First-principles data

PBEsol on HSE06 geometries predicts that Zr on Hf's site next to Zr on Hf's site in HfO2 in Pca21 (charge -1, spin 1/2, about C1 symmetry, nucleus: Zr with 7 O at 2.08 to 2.27 Å, part of the defect and with the most spin) (remark: not checked against measurements; the electron may be partly the host's own) has a quadrupole coupling eQVzz/h of ⁹¹Zr of 25.7 MHz.

r2SCAN+rVV10//rev-vdW-DF2 gives N₂H₄* dissociation to 2 NH₂* on the Ir(111) surface covered with 7.8 CO per nm² (slab area 1.03 × 10⁻¹⁴ cm² per cell) (remark: not checked against measurements; the layer rearranges into a higher form than its reference, and a lower one may exist) a reaction energy (each species adsorbed separately) of -0.85 eV.

rev-vdW-DF2 predicts that Ni(CH₂CHCH₂)₂ adsorbed on the (111) face of NiSi terminated by both nickel and silicon and already bearing 2.6 silicon adatoms per square nanometer (slab area 1.16 × 10⁻¹⁴ cm² per cell) has a net Bader charge on the adsorbate of -0.76 e, a work function change on adsorption of -0.67 eV and a highest harmonic wavenumber of the adsorbate of 3123 cm-1.

r2SCAN gives an In atom (with a share of the trapped electrons; neighbours O at 2.13, 2.15, 2.31 and 2.49 Å; nearest metal Zn at 2.71 Å; 1.71 Å from the defect) at an O vacancy with one H 3.9 Å away (charge -1; as H on metal; the missing O was bonded to 1 In and 3 Zn; the metals nearest to the vacant site are In at 1.7 Å, Zn at 1.8 Å, In at 2.4 Å, In at 2.5 Å and Zn at 3.2 Å) in amorphous indium-zinc oxide (1:2 In:Zn) (remark: such values missed their lab check, which had only other elements; a learned potential made the glass; it may ionize in a larger cell; metals trap two of the electrons, and in HSE06 such forms are almost never as stable as charge +1; includes a lasting rearrangement of the glass; the sign means little, as η is near 1) a quadrupole coupling C_Q of ¹¹⁵In of -245 MHz and a field-gradient asymmetry η of 0.94.

r2SCAN+rVV10 predicts that the reaction B-O-H* + SiCl4 → B-O-SiCl3* + HCl (next cycle's ligand exchange; following O-H* + BCl3 → O-BCl2* + HCl and then O-BCl2* + H2O → O-BCl(OH)* + HCl and then O-BCl(OH)* + H2O → O-B(OH)2* + HCl; the grafted B is bonded to one O of the surface) on α-cristobalite SiO₂(101) slab with 4.9 single Si–OH groups per square nanometer of surface (simulation box cross-sectional area: 1.63 nm2) (remark: not checked against measurements) has an adsorption energy before reaction (negative if bound) of -0.45 eV, a reaction energy (from the separated reactants to the separated products) of -0.10 eV, a reaction energy (from the separated reactants to the separated products, at the best site found) of -0.22 eV, a reaction energy (from the separated reactants to the adsorbed products, before desorption) of -0.54 eV and a desorption energy of the gaseous product of 0.44 eV.

HSE06-D3(BJ)//r2SCAN+rVV10 predicts that the etch step SOCl2(g) → Cl (on 1 Si) + SOCl (on 1 Si) (SOCl2 breaking its S-Cl bond) on bare Si(111)-(2×2) with adatoms and rest atoms (periodic surface cell, 1.54 nm² in area) (remark: not checked against measurements) has an adsorption energy before reaction (negative if bound) of -0.59 eV, a reaction energy (from the separated reactants to the product) of -3.20 eV and an energy of the same dissociation (from the separated reactants to its lowest product found, which may be bonded otherwise than in the equation) of -3.40 eV.

DD-r2SCAN predicts that a complex of an oxygen interstitial and a hydrogen interstitial (Oᵢ–Hᵢ) in 4H-SiC in P6₃mc (spin state with total moment 1 μB for defect charge 0 and 0 μB for defect charge -1, metastable form of the defect at charge -1) (remark: one charge is never the lowest (negative U); such barriers missed their lab check, and real ones can be far lower) has a classical capture barrier from the configuration-coordinate curves (electron capture at charge 0) of 0.07 eV and a Marcus capture barrier (electron capture at charge 0) of 0.07 eV.

r2SCAN+rVV10 on rev-vdW-DF2 geometries predicts that an ordered monolayer of the carboxylic acid C13H10O2 (R-COOH → RCOO* + ½ H2, R = biphenyl-4-yl) on bare (111)-oriented silver surface (surface density 4.63 molecules per nm², 2 in each cell) (remark: not checked against measurements) has a reaction energy per molecule (from the uncoated surface and the gas, negative if favourable) of -1.27 eV and a work function of the uncoated surface of 4.52 eV.